First-principles data

BLYP run on SrNiGaGe2 (space group I4mm, tetragonal) finished: average volume per atom = 21.1 Å^3/atom
PBEsol on HSE06 bands+SOC run on InGaAl2N4 (space group I-4), +1.5% biaxial strain in the (001) plane finished: orientation-averaged electron mobility at 300 K = 812.7 cm² V⁻¹ s⁻¹, average electron mobility in the strained plane at 300 K = 850.4 cm² V⁻¹ s⁻¹, μ_e at 300 K (⊥ strained plane) = 737.3 cm² V⁻¹ s⁻¹, isotropically averaged hole mobility (T = 300 K) = 28.60 cm² V⁻¹ s⁻¹, μ_h (strain-plane average, 300 K) = 26.27 cm² V⁻¹ s⁻¹, hole mobility μ_⊥ at 300 K (perpendicular to the strain plane) = 33.27 cm² V⁻¹ s⁻¹
DFT-PBEsol run on TaRhAu2 (space group P4/mmm) finished: elastic tensor component C13 = 211.5 GPa, elastic tensor component C33 = 270.0 GPa, elastic tensor component C44 = 94.71 GPa, isotropically averaged Drude plasma energy = 4.296 eV, bare in-plane plasma frequency ω_p,ab = 4.230 eV, c-axis unscreened plasma energy = 4.427 eV
DFT (LDA) run on TiRu2 (space group P-6m2, hexagonal) finished: density of states N(E) averaged over approximately E_F ± 0.2 eV = 1.190 states/eV per atom
MACE-MPA-0 (machine-learned potential) run on Pd3AlGa2O6 (space group C2/m, monoclinic) finished: G_VRH = 38.12 GPa, E_Hill = 102.4 GPa, maximum zone-centre phonon frequency ω_max of the modelled cell = 529.5 cm⁻¹, E_mix (ref. PdGaO2 and PdAlO2, both R-3m) = 11.67 meV per atom, ν_VRH = 0.343, polycrystalline longitudinal elastic wave velocity v_l = 4.806 km s⁻¹
DFT-HSE06 run on Sr2PtZn (space group Amm2) (remark: without LO-TO splitting) finished: highest optical phonon frequency at Γ = 171 cm⁻¹
DFT-PBEsol run on SrMgAu2Si2 (space group P-3m1) finished: electrical resistivity at 300 K = 30.7 micro-ohm cm
DFT-PBEsol run on Mg2HfIn (space group P4/mmm, tetragonal) finished: heat of formation = -0.11 eV atom⁻¹
DFT-PBEsol run on BaSi2 (barium disilicide) (space group P4332, cubic), +1% biaxial strain parallel to (111) finished: lowest ω_opt(Γ) (< 0 if imaginary) = 53.40 cm⁻¹
DFT (LDA) run on CuAu2NiIn (space group P3m1, trigonal) finished: computed energy gap = 0.00 eV
DFT (LDA) run on Sc2LaCu (space group P4mm) finished: net magnetic moment μ = 0.00 μB/atom
DFT-r2SCAN run on Sn3Si7 (space group I-4m2, tetragonal), -0.5% biaxial strain parallel to (001) finished: average volume per atom = 23.9 Å^3/atom
DFT-PBEsol run on Ba3In2Zn (space group P4/mmm, tetragonal) (remark: without LO-TO splitting) finished: highest optical phonon frequency at Γ = 98 cm⁻¹
DFT-PBEsol run on wurtzite silicon carbide, strained +4.5% in shear between [1-100] and [11-20] finished: E_strained − E_unstrained = 12.82 meV per atom, shearing stress (τ) = 8.819 GPa
PET-OMat-S (machine-learned potential) run on Ca4SeTe3 (space group Cmmm, orthorhombic) finished: average volume per atom = 31.2 Å^3/atom
DFT-PBEsol run on Sc7GaN8 (space group I4/mmm, tetragonal) finished: heat of formation = -1.80 eV atom⁻¹